We ran r2SCAN on r2SCAN+rVV10 geometries on a free-standing HfO2 slab (parent phase: monoclinic P21/c, orientation: (001), cation layers: 6) (2×1 cell, bare, doped with 2 Al for Hf and 1 O vacancy per 53 Å² cell, dopants in the second cation layer) (remark: not checked against measurements) and found that its reaction energy for Al doping from corundum with monoclinic HfO2 as the by-product is 0.760 eV per Al and its doping-induced change in the vacuum level difference (dopant-side surface minus opposite surface) is 0.59 eV.